Simulation summary

reaction Ni(acac)2(g) + 1/2 (CH3)3CNH2(g) → Ni(s) + 2 Hacac(g) + 3/4 C2H4(g) + 1/2 HCN(g), Hacac: acetylacetone (enol), acac: acetylacetonate by r²SCAN+rVV10//rev-vdW-DF2 (remark: this method missed its lab check, putting depositions too far uphill) => electronic energy of reaction 1.92 eV, ΔG_rxn (200 °C, each gas at 1 bar) 0.26 eV, ΔG_rxn (300 °C, each gas at 1 bar) -0.04 eV, ΔG_rxn (400 °C, each gas at 1 bar) -0.34 eV
As substituting for Si at the coincidence interface of tetragonal MoSi2(110) with bcc Ta(110), substituting for Si 1.2 Å from the interface plane, one solute atom per 1.06 nm², matched at 3:7 surface cells, rotated by 24.7°, Ta strained by 1.4% and -3.1% by r2SCAN (remark: not checked against measurements; an idealized interface, with no sites tried inside the Ta) => ΔE_seg from a substitutional site in bulk MoSi2 (negative = attractive) -0.44 eV
alpha-alumina [R-3c], (Ca_Al + Zr_Al) complex, charge +2, spin 1, about C1 symmetry, nucleus: O with 3 Al at 1.86 to 1.93 Å, 1 Ca at 2.14 Å and 1 O at 2.14 Å, 2.14 Å from the atom with the most spin by HSE06 => atomic p spin population ρp (PAW sphere) 0.351 electrons
bare rutile TiO2(110), ordered monolayer of the phosphonic acid C11H26NO3P (R-PO(OH)2 → RPO3H* + H*, R = 11-aminoundecyl, H* on a surface anion), 2.61 molecules per nm², 1 per cell by optB88-vdW on rev-vdW-DF2 geometries (remark: this kind of calculation missed its lab check; sensitive to the slab's thickness; such changes were mostly too negative) => coating-induced vacuum level shift without band bending -1.31 eV
single germanium atom on the (0001) face of osmium by r²SCAN+rVV10 => nearest-neighbour distance to Os at the preferred adsorption site 2.51 Å, zad − z_top(clean) at the lowest-energy site 1.90 Å, Bader charge at the most stable site 0.25 e, abs(ms) of the adatom from Hirshfeld partitioning, lowest-energy adsorption site 0.00 Bohr magnetons, ΔE_hcp-fcc -0.273 eV
HfSiO4 [I41/amd], interstitial Ag by HSE06 (remark: a lower state may be missing; the carriers may be the host's own; a charge may not be stable; a further charge may be stable; this method missed its lab check) => highest stable defect charge state 3 e
RuTi [Pm-3m], Cl_i migration, Cl2 pressure of 1 bar, dilute limit assumed, compound phases excluded by r²SCAN+rVV10 + harmonic transition-state theory on rescaled r²SCAN geometries and vibrations (remark: not checked against measurements) => log₁₀ of the permeability Φ (atoms m⁻¹ s⁻¹) at 100 °C -67.8, log₁₀ of the permeability Φ (atoms m⁻¹ s⁻¹) at 400 °C -29.7, log₁₀ of the permeability Φ (atoms m⁻¹ s⁻¹) at 800 °C -12.0
otherwise unpassivated Si(001)-(2×1), reaction SiHCl2* → SiHCl* + Cl* (decomposition of an adsorbed fragment; the group's Cl moves to a surface Si atom that is three or more bonds from its site, and its Si atom bonds to a surface Si atom that is two bonds from its site) at the two atoms of one dimer (Si-SiHCl2 and Si-H), in-plane supercell area 2.36 nm² by r²SCAN+rVV10 (remark: not checked against measurements; a state with two lone dangling bonds may have a lower, spin-polarized form; the reference surface relaxed to a lower form) => reaction energy -0.60 eV
Pt(CH2CHCH2) + O → Pt(CH2CCH2) + OH reaction with all species adsorbed on Pt(111) by RPBE//rev-vdW-DF2 (remark: this method puts whole depositions too far uphill) => ΔE_rxn (species adsorbed separately) 0.41 eV
vacancy on the C site near the SiO2-on-4H-SiC(1-100) interface, on the 4H-SiC side, 5.6 Å from interface 2, site with 4 Si nearest neighbors by TASK (remark: one site in one model; shallow levels aren't counted) => thermodynamically stable charge state with EF at the 4H-SiC valence band maximum 2 e, defect charge state with the Fermi level at the conduction band edge of 4H-SiC -2 e
niobium disilicide [P6222], vacancy-assisted aluminum migration, Si-site substitutional–vacancy pair, vacancy also on the Si site by r2SCAN (remark: not checked against measurements; activation energies built on it missed their lab check) => migration energy along [001] 0.84 eV, Em (3D), upper bound 1.01 eV, highest saddle-point energy for solute jumps, relative to the most stable solute–vacancy pair 0.82 eV
interstitial hydrogen in amorphous indium gallium zinc oxide (In:Ga:Zn = 2:2:1), simulation cell of 168 atoms, sample ID 6 by HSE06 (relaxed in HSE06) + transition-state theory with r²SCAN prefactors (remark: a learned potential made the glass; the activation energy is too high, to judge by measurements; corrected for the glass's own relaxation) => defect diffusivity at 100 °C in charge state +1, as log10(D in cm²/s) -16.6, defect diffusivity at 200 °C in charge state +1, as log10(D in cm²/s) -13.5, defect diffusivity at 300 °C in charge state +1, as log10(D in cm²/s) -11.5, defect diffusivity at 400 °C in charge state +1, as log10(D in cm²/s) -10.0
aminated monoclinic HfO2(001) bearing 3.8 μ-NH2 and 3.8 μ-OH per nm², band of the antisymmetric C-H stretch of CH3 bonded to Si (6 modes per cell) at the reacting site after the step N-H* + SiMe3(NMe2) → N-SiMe3* + HNMe2, 1.1 nm² per periodic cell by r²SCAN+rVV10 (remark: such values missed their lab check in r2SCAN+rVV10; the product may have lower forms) => harmonic vibrational frequency of the band's lowest mode 3074 cm^-1, harmonic frequency ω of the band's highest-frequency mode 3103 cm^-1
amorphous In-Ga-Zn oxide (In:Ga:Zn = 2:1:1), metal atom (of those within 4 Å) whose 1s level changes most at interstitial H (charge +1) by LAK on r²SCAN geometries (remark: such values missed their lab check; a learned potential made the glass; some sites include a lasting rearrangement of the glass) => mean absolute ⁷¹Ga quadrupolar coupling constant C_Q over 7 sites where that atom is Ga 19.6 MHz, minimum magnitude of C_Q(⁷¹Ga) over 7 such Ga sites 15.0 MHz, upper end of the range of unsigned ⁷¹Ga quadrupole couplings C_Q at 7 such gallium sites 25.6 MHz, SD (1σ) of absolute ⁷¹Ga C_Q values (7 Ga sites) 4.0 MHz
Pca2₁ HfO2 with 12.5% Y on cation sites, compensated by vacancies on 3.12% of O sites, (111) layer under equibiaxial strain of +2%, one Hf28Y4O62 special quasi-random cell, domain-wall-free switching through Pbcm with oxygen displaced across the cation layers by r²SCAN+rVV10 => transition-state volume per cation 34.07 Å3, calculated Eg (at the transition state) 3.83 eV
interfacial Ni in the Mo(110)/Ta-TaN(0001) coincidence interface (Ta-terminated TaN, WC structure type), areal solute density 1/1.05 nm⁻², commensurate 15:14 surface cells, θ = 0.4°, ε(TaN) = 1.4%, -0.7% by PBEsol (remark: the same calculation in r2SCAN missed its lab check; an idealized interface, with no sites tried inside the TaN) => Rice-Wang change in work of separation per solute atom, solute on the TaN fracture surface (negative if embrittling) -0.50 eV
wurtzite aluminum nitride, Sb_N center, total magnetic moment 0 μB for q = 0 and 1 μB for q = -1 by DD-r²SCAN (remark: such values missed their lab check) => reorganisation energy λ for q = 0, starting at the q = -1 equilibrium geometry 1.41 eV, Huang–Rhys factor on the q = 0 potential energy surface, starting from the q = -1 structure 30, effective phonon energy ħΩ in charge state 0, along the 0/-1 configuration coordinate 43 meV, effective phonon energy ħΩ in charge state -1, along the 0/-1 configuration coordinate 45 meV, emission bandwidth at 0 K for hole capture by a center of charge -1 0.64 eV
bare Ta(110), ordered monolayer of the phosphonic acid C12H11O3P (R-PO(OH)2 → RPO3H* + ½ H2, R = biphenyl-4-yl), 5.21 molecules per nm², 2 per cell by rev-vdW-DF2 (remark: not checked against measurements; a proton has passed between the heads, so the equation gives their average form) => SAM formation energy per molecule vs the unfunctionalized surface and gas-phase precursor (negative if exothermic) -3.09 eV, reaction energy per unit area relative to the uncoated surface and gas-phase molecules (negative = favorable) -16.1 eV/nm²
parallel bilayer of GaSe-type AlS on HfS2 with its upper layer shifted 7/12 of the cell's long diagonal from AbC CaaC stacking, stacking letters from the bottom up, uppercase anions and lowercase cations, common strained lattice, AbC AbbA at a shift of 1/3 by r²SCAN+rVV10 (remark: not checked against measurements) => energy relative to AbC AbbA stacking 14.23 meV per unit cell, d_int (distance between the layers' facing atomic planes) 3.236 Å, potential step ΔV (upper minus lower vacuum) 39.8 mV
zinc-blende SiGe [F-43m], Pt on Si's site, an ordered alloy, charge +2 by r2SCAN (remark: such values missed their lab check; one k-point can split like atoms by about 0.3 eV; the frozen core may make Si's shifts 10 to 20% too large) => initial-state Si 2p core-level binding-energy shift relative to the perfect crystal, averaged over 9 atoms 3.9 Å from the defect center 0.44 eV, initial-state Si 2p core-level binding-energy shift relative to the perfect crystal, averaged over 3 atoms 4.0 Å from the defect center 0.45 eV
reaction MoH2(EtCp)2* → MoH(EtCp)2* + H* on Mo(110) precovered with 9.1 O per nm², slab cell with a surface area of 1.75 nm² by optB88-vdW//rev-vdW-DF2 (remark: the same calculation in rev-vdW-DF2 missed its lab check on clean surfaces' barriers) => TS energy vs. gas-phase reactant -3.10 eV, ETS(covered) − ETS(clean), both relative to the gas phase 1.32 eV
amorphous ternary oxide containing indium and zinc in a mole ratio of 2 to 1, In atom (bonded to 6 O; 2.81 Å from the defect) at an O vacancy with one H 3.8 Å away (charge -1; as H on metal; the missing O was bonded to 3 In and 1 Zn; the metals nearest to the vacant site are Zn at 1.8 Å, In at 1.8 Å, In at 2.2 Å, Zn at 2.9 Å and In at 3.2 Å) by r2SCAN (remark: not checked against measurements; a learned potential made the glass; it may ionize in a larger cell; metals trap two of the electrons, and in HSE06 such forms are almost never as stable as charge +1; without the cell's charged background, about 0.2 eV higher per unit of positive charge; with the core hole its sign may differ) => initial-state In 1s core-level binding energy shift relative to the In average in the defect-free film -0.01 eV, In 1s BE shift (initial state only, same atom, defective minus pristine) 0.02 eV
single Mg atom adsorbed at a close-packed step of Al(100) by r²SCAN+rVV10 => distance to the nearest Al atom at the step's foot 2.85 Å, magnitude of the Hirshfeld spin moment at the step's foot 0.00 Bohr magnetons
migration of the complex of substitutional Cu and a vacancy on Rh sites along the Σ3 (111) symmetric tilt grain boundary about [1-10] in CsCl-structured RhAl by RPBE (remark: not checked against measurements; a path might leave an antisite behind) => migration barrier along [1-10] 1.84 eV, migration barrier along [11-2] 1.84 eV, lowest-direction migration energy relative to bulk -1.27 eV, migration barrier in the easiest direction minus the bulk's, plus the segregation energy -2.16 eV